Simulation summary

| Compound | Space group | Theory | Real permittivity ε′ at 633 nm | ε″(633 nm) |
|---|---|---|---|---|
| MgZr<sub>2</sub>Se<sub>4</sub> | P2/m | r²SCAN | 7.8 | 2.4 |
| AgAu<sub>2</sub>Zn<sub>6</sub> | C2/m | r²SCAN | -20 | 14 |
| SrCuSn<sub>4</sub> | P2<sub>1</sub>/m | r²SCAN | -15 | 28 |
| Mg<sub>4</sub>IrAg<sub>2</sub> | R-3m | r²SCAN | -3.5 | 23 |
| NaLiBaSn | F-43m | r²SCAN | 6.9 | 12 |
| Cu<sub>5</sub>Zn<sub>6</sub> | Immm | r²SCAN | -18 | 5.4 |
| ScZr6Co2 | Immm | r²SCAN | -1.9 | 22 |
| LaNi<sub>4</sub>Ga<sub>6</sub> | P-6m2 | r²SCAN | -8.6 | 17 |
| WMo7 | R-3m | r²SCAN | 3.5 | 32 |
| La2Ir3AuSi4 | P-4m2 | r²SCAN | -3.3 | 11 |
| Zr<sub>2</sub>AsN | P6<sub>3</sub>/mmc | r²SCAN | 0.36 | 19 |
| Sc<sub>4</sub>Ni<sub>2</sub>C<sub>5</sub> | Pmm2 | r²SCAN | 6.9 | 18 |
| Sc<sub>3</sub>NiPd | P2<sub>1</sub>/m | r²SCAN | -1.8 | 16 |
| Sr2Mg3AgSn4 | P-4m2 | r²SCAN | 6.7 | 16 |
| Hf3NiPdAuAl3 | P-6 | r²SCAN | 1.8 | 23 |
| BaIrAl<sub>3</sub> | Imma | r²SCAN | 8.6 | 18 |
| Ba<sub>3</sub>CaPd<sub>8</sub> | R3m | r²SCAN | 3.0 | 23 |
| La<sub>2</sub>GaBi | Cmcm | r2SCAN+rVV10 | 7.7 | 15 |
| luberoite (Pt<sub>5</sub>Se<sub>4</sub>) | - | r²SCAN | -2.7 | 19 |
| PdSbSe<sub>4</sub> | C2/m | r2SCAN+rVV10 | 12 | 16 |
| Sr<sub>3</sub>Ga<sub>2</sub>Al<sub>3</sub> | P6<sub>3</sub>/mmc | r²SCAN | 3.0 | 23 |
| SrMg<sub>7</sub>Ag<sub>5</sub> | Imm2 | r²SCAN | -18 | 6.2 |
| ScPt<sub>6</sub>Sb | P4/mmm | r²SCAN | 16 | 30 |
| ZrPt<sub>7</sub>Si<sub>2</sub> | I4/mmm | r²SCAN | 14 | 31 |